Within r2SCAN, Co-doped Ir Σ5 (210)[001] symmetric tilt grain boundary (fcc) (Ir-site substitution, d = 3.7 Å from the GB plane, GB area per solute 0.83 nm²) (remark: this method missed its lab check) is found to have a ΔE_seg (bulk Ir substitutional reference, negative = exothermic segregation) of -0.11 eV.